Task: estimate the DFT (r2SCAN) result for RuIrO4 (P21/c).
Answer: density ρ 10.26 g/cc, average nearest-neighbor distance 1.984 Å, unit cell dimension a 4.874 Å, unit cell dimension b 4.873 Å, lattice parameter c 4.870 Å and ∠(a, c) of the conventional cell 90.02 degrees

Task: estimate the rev-vdW-DF2 result for LuYb3O4Cl4 (Pm).
Answer: density ρ 6.845 g/cc, average nearest-neighbor distance 2.385 Å, unit cell dimension a 6.406 Å, unit cell dimension b 3.698 Å, lattice parameter c 9.459 Å and ∠(a, c) of the conventional cell 103.0 degrees

Task: estimate the hybrid DFT (HSE06) result for Ag3K3SbAs (R3m).
Answer: density ρ 4.358 g/cc, average nearest-neighbor distance 2.966 Å, unit cell dimension a 6.164 Å, lattice parameter c 22.15 Å, mean separation ⟨d⟩ between antimony and its 3 closest neighbors 2.714 Å and mean separation ⟨d⟩ between arsenic and its 3 closest neighbors 2.562 Å

Q: What does DFT (r2SCAN) give for PbMn2Sc2Si (Imma)?
A: The density ρ is 6.145 g/cc, the average nearest-neighbor distance is 2.768 Å, the unit cell dimension a is 5.710 Å, the unit cell dimension b is 5.749 Å, the lattice parameter c is 14.33 Å and the mean separation ⟨d⟩ between lead and its 9 closest neighbors is 2.874 Å.

Task: estimate the DFT (r2SCAN) result for Al6Ti12CN5 (P-31m).
Answer: density ρ 4.286 g/cc, average nearest-neighbor distance 2.267 Å, unit cell dimension a 5.187 Å, lattice parameter c 13.61 Å, mean separation ⟨d⟩ between nitrogen and its 6 closest neighbors 2.083 Å and mean separation ⟨d⟩ between carbon and its 6 closest neighbors 2.093 Å

Task: estimate the DFT (r2SCAN) result for FeCd4OTeSe3 (P1).
Answer: density ρ 5.720 g/cc, average nearest-neighbor distance 2.348 Å, unit cell dimension a 5.942 Å, unit cell dimension b 7.200 Å, lattice parameter c 7.213 Å and mean separation ⟨d⟩ between selenium and its 4 closest neighbors 2.617 Å

Q: What does DFT (r2SCAN) give for Co4Hg3CuS8 (R-3m)?
A: The density ρ is 6.814 g/cc, the average nearest-neighbor distance is 2.278 Å, the unit cell dimension a is 6.772 Å, the lattice parameter c is 21.31 Å, the mean separation ⟨d⟩ between mercury and its 2 closest neighbors is 2.476 Å and the mean separation ⟨d⟩ between copper and its 2 closest neighbors is 2.249 Å.

Q: What does DFT-PBEsol give for Fe6Ti7 (R-3m)?
A: The density ρ is 6.473 g/cc, the average nearest-neighbor distance is 2.482 Å, the unit cell dimension a is 4.807 Å, the lattice parameter c is 25.77 Å and the mean separation ⟨d⟩ between iron and its 12 closest neighbors is 2.599 Å.

Task: estimate the DFT-PBEsol result for EuCaPBr (P2/m).
Answer: density ρ 4.747 g/cc, average nearest-neighbor distance 2.902 Å, unit cell dimension a 7.264 Å, unit cell dimension b 4.187 Å, lattice parameter c 7.387 Å and ∠(a, c) of the conventional cell 109.4 degrees

Task: estimate the DFT (r2SCAN) result for AcLaBa2O4I2 (Amm2).
Answer: density ρ 5.952 g/cc, average nearest-neighbor distance 2.689 Å, unit cell dimension a 6.108 Å, unit cell dimension b 6.107 Å, lattice parameter c 14.34 Å and mean separation ⟨d⟩ between actinium and its 4 closest neighbors 2.421 Å

Task: estimate the DFT-PBEsol result for Al6AsP5 (Cm).
Answer: density ρ 2.599 g/cc, average nearest-neighbor distance 2.374 Å, unit cell dimension a 6.742 Å, unit cell dimension b 11.68 Å, lattice parameter c 6.742 Å and ∠(a, c) of the conventional cell 109.5 degrees

Q: What does DFT (r2SCAN) give for PtPd3La4P2As2O4 (Fmm2)?
A: The density ρ is 7.616 g/cc, the average nearest-neighbor distance is 2.403 Å, the unit cell dimension a is 8.403 Å, the unit cell dimension b is 8.421 Å, the lattice parameter c is 16.59 Å and the mean separation ⟨d⟩ between palladium and its 4 closest neighbors is 2.453 Å.

Task: estimate the r2SCAN+rVV10 result for PtSnTiSe6 (P312).
Answer: density ρ 6.348 g/cc, average nearest-neighbor distance 2.553 Å, unit cell dimension a 6.402 Å, lattice parameter c 6.158 Å, mean separation ⟨d⟩ between tin and its 6 closest neighbors 2.695 Å and mean separation ⟨d⟩ between titanium and its 6 closest neighbors 2.588 Å

Q: What does DFT-PBEsol give for Co7Ag (Cm)?
A: The density ρ is 9.642 g/cc, the average nearest-neighbor distance is 2.430 Å and the mean separation ⟨d⟩ between silver and its 12 closest neighbors is 2.559 Å.

Task: estimate the DFT (r2SCAN) result for NbAl2W12 (I4/m).
Answer: density ρ 16.40 g/cc, average nearest-neighbor distance 2.707 Å, unit cell dimension a 7.070 Å, lattice parameter c 9.535 Å, mean separation ⟨d⟩ between aluminum and its 14 closest neighbors 2.928 Å and mean separation ⟨d⟩ between niobium and its 14 closest neighbors 2.940 Å

Task: estimate the DFT-PBEsol result for Zn2CdMg3Te3S3 (Pm).
Answer: density ρ 4.181 g/cc, average nearest-neighbor distance 2.490 Å, unit cell dimension a 7.236 Å, unit cell dimension b 4.225 Å, lattice parameter c 20.78 Å and ∠(a, c) of the conventional cell 96.29 degrees